With DFT (PBEsol), we obtain for orthorhombic Ga$_{2}$PdLu (Cmcm) (geometry optimized at the r²SCAN level, axis convention a < c < b) a product ρλ of resistivity and mean free path (constant mean free path, along a) of 13.3 ×10⁻¹⁶ Ω m², a product ρλ of resistivity and mean free path (constant mean free path, along b) of 17.2 ×10⁻¹⁶ Ω m², a product ρλ of resistivity and mean free path (constant mean free path, along c) of 16.1 ×10⁻¹⁶ Ω m² and a product ρλ of resistivity and mean free path (constant mean free path, from the conductivity's mean over directions) of 15.3 ×10⁻¹⁶ Ω m². With LAK, we obtain for Ca3Pb (Pm-3m) (r2SCAN structure) (remark: its Fermi surface is small, so slight doping could change this greatly; it has a gap, or nearly one, in some functional, so may be no metal; the lattice has imaginary phonons at 295 K in one or more functionals) a product ρλ of resistivity and mean free path (constant mean free path) of 441 ×10⁻¹⁶ Ω m². Calculations on hexagonal GaZnY (P6$_{3}$/mmc) (relaxed using the r2SCAN functional) with r²SCAN + SOC yield a product ρλ of resistivity and mean free path (constant mean free path, along a) of 17.7 ×10⁻¹⁶ Ω m², a product ρλ of resistivity and mean free path (constant mean free path, along c) of 27.8 ×10⁻¹⁶ Ω m² and a product ρλ of resistivity and mean free path (constant mean free path, from the conductivity's mean over directions) of 20.1 ×10⁻¹⁶ Ω m². Calculations on triclinic Pd$_{2}$BiO$_{4}$ (P$\bar{1}$) (r2SCAN-relaxed structure, a < b < c) with r²SCAN + SOC (remark: it has a gap, or nearly one, in some functional, so may be no metal) yield a product ρλ of resistivity and mean free path (constant mean free path, from the conductivity's mean over directions) of 64.8 ×10⁻¹⁶ Ω m². With r2SCAN meta-GGA, we obtain for orthorhombic Sr$_{2}$LiGe$_{3}$ (Fddd) (r2SCAN-relaxed structure, a < b < c) (remark: its Fermi surface is small, so slight doping could change this greatly) a product ρλ of resistivity and mean free path (constant mean free path, along a) of 211 ×10⁻¹⁶ Ω m², a product ρλ of resistivity and mean free path (constant mean free path, along b) of 112 ×10⁻¹⁶ Ω m², a product ρλ of resistivity and mean free path (constant mean free path, along c) of 251 ×10⁻¹⁶ Ω m² and a product ρλ of resistivity and mean free path (constant mean free path, from the conductivity's mean over directions) of 170 ×10⁻¹⁶ Ω m². With HSE06 hybrid DFT, we obtain for orthorhombic AlAuLa (Pnma) (r2SCAN-optimized geometry with lattice parameters b < c < a) a product ρλ of resistivity and mean free path (constant mean free path, along a) of 17.4 ×10⁻¹⁶ Ω m², a product ρλ of resistivity and mean free path (constant mean free path, along b) of 16.4 ×10⁻¹⁶ Ω m², a product ρλ of resistivity and mean free path (constant mean free path, along c) of 22.9 ×10⁻¹⁶ Ω m² and a product ρλ of resistivity and mean free path (constant mean free path, from the conductivity's mean over directions) of 18.5 ×10⁻¹⁶ Ω m². With r²SCAN + SOC, we obtain for cubic Bi$_{2}$Pd$_{3}$S$_{2}$ (I2$_{1}$3) (relaxed using the r2SCAN functional) a product ρλ of resistivity and mean free path (constant mean free path) of 36.6 ×10⁻¹⁶ Ω m². With r²SCAN + SOC, we obtain for pašavaite (Pb$_{2}$Pd$_{3}$Te$_{2}$) (geometry optimized at the r²SCAN level, axis convention a < c < b) a product ρλ of resistivity and mean free path (constant mean free path, along a) of 30.8 ×10⁻¹⁶ Ω m², a product ρλ of resistivity and mean free path (constant mean free path, along b) of 28.2 ×10⁻¹⁶ Ω m², a product ρλ of resistivity and mean free path (constant mean free path, along c) of 52.9 ×10⁻¹⁶ Ω m² and a product ρλ of resistivity and mean free path (constant mean free path, from the conductivity's mean over directions) of 34.6 ×10⁻¹⁶ Ω m². With DFT (PBEsol), we obtain for orthorhombic NiCaGe$_{2}$ (Cmcm) (crystal structure from r2SCAN, cell edges c, a, b in order of increasing length) a product ρλ of resistivity and mean free path (constant mean free path, along a) of 13.0 ×10⁻¹⁶ Ω m², a product ρλ of resistivity and mean free path (constant mean free path, along b) of 19.0 ×10⁻¹⁶ Ω m², a product ρλ of resistivity and mean free path (constant mean free path, along c) of 10.1 ×10⁻¹⁶ Ω m² and a product ρλ of resistivity and mean free path (constant mean free path, from the conductivity's mean over directions) of 13.1 ×10⁻¹⁶ Ω m². Calculations on L21 AlScAu$_{2}$ (relaxed using the r2SCAN functional) with HSE06 hybrid DFT yield a product ρλ of resistivity and mean free path (constant mean free path) of 10.7 ×10⁻¹⁶ Ω m². With r2SCAN meta-GGA, we obtain for B2 CuY (relaxed using the r2SCAN functional) a product ρλ of resistivity and mean free path (constant mean free path) of 11.3 ×10⁻¹⁶ Ω m². Calculations on orthorhombic PbHgNa$_{2}$ (Cmcm) (DFT structure at the r2SCAN level, a axis longest and c shortest) with r2SCAN meta-GGA yield a product ρλ of resistivity and mean free path (constant mean free path, along a) of 176 ×10⁻¹⁶ Ω m², a product ρλ of resistivity and mean free path (constant mean free path, along b) of 43.6 ×10⁻¹⁶ Ω m², a product ρλ of resistivity and mean free path (constant mean free path, along c) of 40.7 ×10⁻¹⁶ Ω m² and a product ρλ of resistivity and mean free path (constant mean free path, from the conductivity's mean over directions) of 56.4 ×10⁻¹⁶ Ω m².